DFT results

rev-vdW-DF2 gives CSe2 in Pnma (at 2 GPa) a theoretical bandgap of 1.66 eV.